Bi₂BrCd₂IS₄ (Cm), biaxial ε∥ = +2.4%, (001) plane; DFT-r2SCAN; effective mass of electrons 0.35 m₀
TlKMnF4 (I4mm); DFT-PBEsol; effective mass of electrons 0.65 m₀
Pb₅S₄Se₂Zn (C2/m); DFT-PBE (remark: doubtful); effective mass of electrons 0.36 m₀
cassiterite (tin dioxide), +3% strain along the [001] axis, no transverse cell relaxation; DFT (LDA); effective mass of electrons 0.14 m₀ [experimental value: unstrained SnO2 (rutile, P42/mnm): electron mass = 0.24 m_e]
ordered Na₁.₅Li₁.₅P (P3m1); revPBE; effective mass of electrons 0.17 m₀
α-beryllium sulfate; TPSS; effective mass of electrons 0.62 m₀
ordered ScCl₁.₅Br₁.₅ (R3); vdW-DF-cx (remark: doubtful); effective mass of electrons 2.22 m₀
ClH₂Lu (P6/mmm); DFT-r2SCAN (remark: doubtful: the gap is so narrow that the bands may be inverted); effective mass of electrons 0.57 m₀
SnSi7C8 (Cm), +1.5% shear strain between [001] and [010]; DFT (LDA); effective mass of electrons 0.35 m₀
ordered In₀.₇₅Al₀.₂₅N (Cm), biaxial ε∥ = +0.75%, (001) plane; DFT-PBEsol; effective mass of electrons 0.06 m₀
HfSiC2 (P63mc); DFT-PBEsol; effective mass of electrons 0.31 m₀
B₃NP₂ (Imm2), under biaxial strain of +3% in the (100) plane, other dimensions fixed; GFN1-xTB (tight binding) (remark: doubtful); effective mass of electrons 0.74 m₀